Task: estimate the SOGGA result for B2 InPd (ε_[111] = +2.25%, uniaxial) (remark: without LO-TO splitting).
Answer: maximum zone-center phonon frequency (no LO-TO splitting) 157 1/cm

Q: What does HSEsol give for BaMnAs in P4/nmm (remark: doubtful: it relaxed to a cell whose proportions differ from the given one's by over 8%; without LO-TO splitting)?
A: The maximum zone-center phonon frequency (no LO-TO splitting) is 213 1/cm.

Q: What does DFT (PBEsol) give for CuAgSi in P-6m2, No. 187 (remark: without LO-TO splitting)?
A: The maximum zone-center phonon frequency (no LO-TO splitting) is 272 1/cm.

Q: What does r2SCAN meta-GGA give for GaLiRb2F6 in Fm-3m, No. 225 (remark: without LO-TO splitting)?
A: The maximum zone-center phonon frequency (no LO-TO splitting) is 508 1/cm.

Task: estimate the HSE06 hybrid DFT result for NiPt2Hf in P4/mmm, No. 123 (remark: without LO-TO splitting).
Answer: maximum zone-center phonon frequency (no LO-TO splitting) 191 1/cm

Q: What does HSE06 hybrid DFT give for Co2CuAl3 in Cmmm (remark: without LO-TO splitting)?
A: The maximum zone-center phonon frequency (no LO-TO splitting) is 366 1/cm.

Task: estimate the MACE-MPA-0 (machine-learned potential) result for SnNi3N in Pm-3m, No. 221 (ε_biax = -1.5% in the (111) plane) (remark: without LO-TO splitting).
Answer: maximum zone-center phonon frequency (no LO-TO splitting) 429 1/cm

Task: estimate the r2SCAN+D3(BJ)-ATM result for kesterite silver zinc tin sulfide (remark: without LO-TO splitting).
Answer: maximum zone-center phonon frequency (no LO-TO splitting) 345 1/cm

Task: estimate the HISS result for CuAgCaSi2 in I-4m2, No. 119 (under 3 GPa) (remark: without LO-TO splitting).
Answer: maximum zone-center phonon frequency (no LO-TO splitting) 475 1/cm

Task: estimate the HSE06 hybrid DFT result for Pt4Ta3 in I4/mmm, No. 139 (remark: without LO-TO splitting).
Answer: maximum zone-center phonon frequency (no LO-TO splitting) 192 1/cm

Task: estimate the PBEsol0 result for CaSrGe in F-43m, No. 216 (remark: without LO-TO splitting).
Answer: maximum zone-center phonon frequency (no LO-TO splitting) 164 1/cm

Q: What does BLYP+D3 give for Al2S2ClBr in Cm, No. 8 (remark: without LO-TO splitting)?
A: The maximum zone-center phonon frequency (no LO-TO splitting) is 535 1/cm.